When Si replacing B complexed with a B vacancy in h-boron nitride (at the measured lattice, charge -3, spin 1/2, about C1 symmetry, nucleus: B with 4 N at 1.54 to 1.57 Å, 2.94 Å from the atom with the most spin) is calculated with DFT-HSE06, the ¹¹B quadrupolar coupling constant CQ is 0.29 MHz, the EFG asymmetry parameter η is 0.52, the spin density integrated over the atom's Voronoi cell is 0.024 electrons, the s-orbital spin population in the atom's PAW sphere is 0.005 electrons and the p-orbital spin population in the atom's PAW sphere is 0.017 electrons.